- FeCr2S4 (C2/m), (001) surface, 5.1 Å film: PBEsol (remark: doubtful: the result may have an error that comes from the set-up or the analysis) work function 5.31 eV
- CoNb$_2$Si$_2$ (100) (C2/m, #12), 8.4 Å thick layer: r2SCAN work function 4.03 eV
- CrCo5Ga4 (P4/mmm), (101) surface, 8.3 Å film: optB86b-vdW work function 4.39 eV
- ordered TaW$_{4.5}$Mo$_{0.5}$, (10-10)-oriented slab, thickness ≈ 8 Å, indexed as {211} in the underlying cubic cell, Co substituted for the outermost W: HSE12s (remark: doubtful) work function 4.10 eV
- PdPt$_2$Ge$_4$ (11-20) (R-3m, #166), 7.9 Å thick layer: r²SCAN+SOC work function 4.77 eV
- Mn3P (Cmcm), (001) surface, 8.6 Å film: PBEsol (remark: not the ground state; doubtful) work function 4.47 eV
- Zr2RhNi6 (C2/m), (001) surface, 12.0 Å film: BEEF-vdW work function 4.96 eV
- ordered Mg$_{0.5}$Cd$_{0.5}$Te (010) (C2/m, #12), 10.5 Å thick layer: PBEsol work function 4.76 eV
- Al$_3$CuY$_3$Ge$_2$ (10-10) (P-62m, #189), 18.1 Å thick layer: r2SCAN work function 2.98 eV
- MoUC$_2$ (100) (Pnma, #62), 11.2 Å thick layer: PBEsol+D3(BJ)-ATM+SOC work function 3.78 eV
- Sc$_6$Sb$_3$AsSe$_2$ (010) (C2/m, #12), 5.9 Å thick layer: PBEsol work function 3.87 eV
- Mg6RhBi2 (P-62m), (10-10) surface, 7.0 Å film: PBEsol (remark: doubtful) work function 3.86 eV